Computed values

Calculations on cubic Fr$_2$PdH$_6$ [Fm-3m] (at 1 GPa) with GGA-PBEsol yield an ε(0) of 6. Calculations on rhombohedral FeHfF$_6$ [R-3m] with r²SCAN (remark: doubtful: the run may have ended in a false, metastable or unconverged electronic or spin state) yield a spin polarisation in the vicinity of the Fermi level of -100 %. With optB86b-vdW, we obtain for hexagonal MoN [P6$_3$/mmc] a density of states within about 0.2 eV of the Fermi energy of 0.391 states/eV per atom. With MACE-MPA-0 (machine-learned potential), we obtain for orthorhombic CoPSe [Pmn2$_1$] an incompressibility of 142 GPa. With r²SCAN, we obtain for tetragonal Co$_3$Zn [P4/mmm] (remark: without LO-TO splitting) an ω$_{max}$(Γ) of 279 cm^-1. With HSE06, we obtain for rhombohedral Rh$_4$Sb$_3$AsSe$_4$ [R3] a mass per unit volume of 8.446 g/cm³, an avg. NN distance r$_{NN}$ of 2.521 angstrom, a unit cell dimension a of 8.622 angstrom, a c lattice constant of 10.70 angstrom, an average distance between Sb and its 4 nearest neighbours of 2.582 angstrom and an average distance between As and its 4 nearest neighbours of 2.500 angstrom. With HISS, we obtain for monoclinic Zr$_2$CoNi [P2$_1$/m] a density of states within about 0.2 eV of the Fermi energy of 0.596 states/eV per atom. Calculations on tetragonal YCoP$_2$ [I-4m2] with optB88-vdW yield a cell volume per atom of 17 Å3/atom. Calculations on tetragonal AgBGeO$_4$ [I-4] with r²SCAN yield a min. optical phonon freq. at Γ (imag. as negative) of 99.61 cm^-1, an average κ$_L$ at 300 K of 4.608 W/(m·K), a c-axis κ$_{lat}$ at 300 K of 4.152 W/(m·K) and an orientation-averaged phonon thermal conductivity at 300 K for isotopically pure material of 4.644 W/(m·K). With MACE-MPA-0 (machine-learned potential), we obtain for tetragonal MnAu$_2$ [I4/mmm] (same cell size and shape as TiAu$_2$) a min. optical phonon freq. at Γ (imag. as negative) of 96.59 cm^-1. With HSE06, we obtain for tetragonal SrLu$_2$S$_2$H$_4$ [I4/mmm] (under uniaxial strain of +0.5% in the [100] direction) a cell volume per atom of 15 Å3/atom. Calculations on trigonal Cd$_5$S$_4$Te [P3m1] with GGA-PBEsol yield a min. optical phonon freq. at Γ (imag. as negative) of 14.37 cm^-1.